formula & symmetry & case & functional & remark & result & lab value \\
\hline
AlBr$_{4}$ & P-1 & Cl$_{\mathrm{Br}}$ (site 2 of 4), with 2.5% chlorine & HSE06+D3(BJ) & - & calculated largest E$_{g}$ near the Fermi energy 3.491 eV; calculated highest occupied to lowest unoccupied eigenvalue gap 3.491 eV & - \\
weberite (Na2MgAlF7) & - & neutral fluorine vacancy (next to 1 Al and 1 Mg), 44-atom cell & HSE06 & - & calculated largest E$_{g}$ near the Fermi energy 6.166 eV; calculated highest occupied to lowest unoccupied eigenvalue gap 1.948 eV; total magnetization of the cell 1 μ_B; maximum site-projected spin moment 0.060 μ_B & - \\
glaserite-type Ru$_{2}$NaRb$_{3}$O$_{8}$ & - & neutral Na$_{\mathrm{i}}$, 28 atoms per supercell & HSE06 & doubtful & calculated largest E$_{g}$ near the Fermi energy 0.710 eV & - \\
wadsleyite (dimagnesium silicate) & - & Ni$_{\mathrm{Mg}}$ (site 2 of 3), substituted fraction x = 1/16 & HSE06 & - & calculated largest E$_{g}$ near the Fermi energy 5.656 eV; calculated highest occupied to lowest unoccupied eigenvalue gap 5.656 eV; total magnetization of the cell 2 μ_B; maximum site-projected spin moment 1.735 μ_B & undoped Mg2SiO4 (forsterite, Pnma): band gap 8.4 eV (single crystal) \\
VKCl$_{6}$ & F-43m & neutral v$_{\mathrm{V}}$, 32 atoms per supercell & HSE12s & doubtful & calculated largest E$_{g}$ near the Fermi energy 1.161 eV; calculated highest occupied to lowest unoccupied eigenvalue gap 1.161 eV & - \\
Cs2TaOCl5 & I4mm & neutral Cu interstitial (Cu(i)), 36-atom cell & HSE06 & - & calculated largest E$_{g}$ near the Fermi energy 3.563 eV; calculated highest occupied to lowest unoccupied eigenvalue gap 0.000 eV & - \\
ZnAuCsTe$_{2}$ & Cmme & Hg$_{\mathrm{Au}}$, with 25% mercury & GGA-PBEsol & - & calculated largest E$_{g}$ near the Fermi energy 0.695 eV; calculated highest occupied to lowest unoccupied eigenvalue gap 0.000 eV & - \\
Al$_{3}$InN$_{4}$ & R3m & - & evGW0@PBEsol & - & calculated largest E$_{g}$ near the Fermi energy 2.545 eV; calculated highest occupied to lowest unoccupied eigenvalue gap 2.545 eV & - \\